vdW-DF2 predicts that PdPt4Fe (P4/mmm) (remark: doubtful: it includes the strain energy of another functional's geometry) has a formation energy of 0.08 eV per atom. r²SCAN predicts that a neutral Pb-on-Ba antisite in Ba2PbRuO6 (I4/m) (30-atom cell) has an average outward displacement of the defect's nearest neighbors of -0.002 Å and a maximum atomic displacement in the host lattice of 0.387 Å. OFR2 gives a (10-11) film of AuAg4 (about 10 Å thick ({733} on the underlying cubic axes), with In for the outermost Ag) a theoretical E_gap of 0.00 eV. PBEsol predicts that Zn2Ge2SbAs3 (C2) has a shear modulus (VRH average) of 35.63 GPa, an isotropic Young's modulus in the Voigt–Reuss–Hill (VRH) scheme of 89.99 GPa, a maximum zone-centre phonon frequency ω_max of the modelled cell of 259.8 cm^-1, a ΔH_mix relative to ZnGeAs2 (I-42d) and ZnGeSb2 (I-42d) of 14.15 meV/atom, an isotropic Poisson ratio (VRH) of 0.263 and an aggregate compressional wave velocity V_P of 4.515 km/s.